We ran HSE06@PBE on Cd5Se2Te3 (space group Cm) and found that its calculated maximum bandgap in the neighbourhood of the Fermi energy is 1.253 eV and its calculated energy of the lowest unoccupied state relative to the highest occupied state is 1.253 eV. In experiments on CdSe0.4Te0.6 (alloy), the band gap is 1.32 eV (minimum of gap versus composition).